GaKO12P4 (C2/m, no. 12) by r2SCAN with spin–orbit coupling -> valence-band spin splitting 0.00 meV, spin-splitting parameter α of the valence band 0.00 eV Å, CB spin splitting 0.00 meV, linear spin-splitting coefficient of the conduction band 0.00 eV Å
GeRbSe3Y (P21/m, no. 11) by r2SCAN with spin–orbit coupling -> valence-band spin splitting 0.00 meV, spin-splitting parameter α of the valence band 0.00 eV Å, CB spin splitting 0.00 meV, linear spin-splitting coefficient of the conduction band 0.00 eV Å
C6H16GaNO (P21, no. 4) by r2SCAN with spin–orbit coupling -> valence-band spin splitting 1 meV, CB spin splitting 0.00 meV
indium(III) arsenate (I41/amd, no. 141) by r2SCAN with spin–orbit coupling -> valence-band spin splitting 0.00 meV, spin-splitting parameter α of the valence band 0.00 eV Å, CB spin splitting 0.00 meV, linear spin-splitting coefficient of the conduction band 0.00 eV Å
Cs2K3AuP2 (P63/mmc) by r2SCAN with spin–orbit coupling -> valence-band spin splitting 0.00 meV, spin-splitting parameter α of the valence band 0.00 eV Å, CB spin splitting 0.00 meV, linear spin-splitting coefficient of the conduction band 0.00 eV Å
F8Sr2Zr (C2/m, no. 12) by r2SCAN with spin–orbit coupling -> valence-band spin splitting 0.00 meV, spin-splitting parameter α of the valence band 0.00 eV Å, CB spin splitting 0.00 meV, linear spin-splitting coefficient of the conduction band 0.00 eV Å
Ca2CdTeO6 (P21/c) by r2SCAN with spin–orbit coupling -> valence-band spin splitting 0.00 meV, spin-splitting parameter α of the valence band 0.00 eV Å, CB spin splitting 0.00 meV, linear spin-splitting coefficient of the conduction band 0.00 eV Å
BaP2 (C2/m) by r2SCAN with spin–orbit coupling -> valence-band spin splitting 0.00 meV, spin-splitting parameter α of the valence band 0.00 eV Å, CB spin splitting 0.00 meV, linear spin-splitting coefficient of the conduction band 0.00 eV Å
LaCOB (Cm, no. 8) by r2SCAN with spin–orbit coupling -> valence-band spin splitting 0.00 meV, CB spin splitting 0.00 meV
Po2RbY (R-3m, no. 166) by r2SCAN with spin–orbit coupling -> valence-band spin splitting 0.00 meV, spin-splitting parameter α of the valence band 0.00 eV Å, CB spin splitting 0.00 meV, linear spin-splitting coefficient of the conduction band 0.00 eV Å
RbSnS3 (P-1) by r2SCAN with spin–orbit coupling -> valence-band spin splitting 0.00 meV, spin-splitting parameter α of the valence band 0.00 eV Å, CB spin splitting 0.00 meV, linear spin-splitting coefficient of the conduction band 0.00 eV Å
CuIn5Se8 (P-42m) by r2SCAN with spin–orbit coupling -> valence-band spin splitting 0.00 meV, spin-splitting parameter α of the valence band 0.08 eV Å, CB spin splitting 0.00 meV, linear spin-splitting coefficient of the conduction band 0.12 eV Å
Ga2MgTe4 (P-42m, no. 111) by r2SCAN with spin–orbit coupling -> valence-band spin splitting 6 meV, spin-splitting parameter α of the valence band 0.25 eV Å, CB spin splitting 0.00 meV, linear spin-splitting coefficient of the conduction band 0.30 eV Å
C24H20Cl2O2 (P-1, no. 2) by r2SCAN with spin–orbit coupling -> valence-band spin splitting 0.00 meV, spin-splitting parameter α of the valence band 0.00 eV Å, CB spin splitting 0.00 meV, linear spin-splitting coefficient of the conduction band 0.00 eV Å
C16H10CdN4O4S2 (P-1, no. 2) by r2SCAN with spin–orbit coupling -> valence-band spin splitting 0.00 meV, spin-splitting parameter α of the valence band 0.00 eV Å, CB spin splitting 0.00 meV, linear spin-splitting coefficient of the conduction band 0.00 eV Å
zinc selenite (Pnma, no. 62) by r2SCAN with spin–orbit coupling -> valence-band spin splitting 0.00 meV, spin-splitting parameter α of the valence band 0.00 eV Å, CB spin splitting 0.00 meV, linear spin-splitting coefficient of the conduction band 0.00 eV Å